## MgCd3S3Se in Cm
DFT-PBEsol results
volume: 25 Å³ per atom

## Au6SnSb in Fm-3m
DFT-PBEsol results
bulk modulus: 131 GPa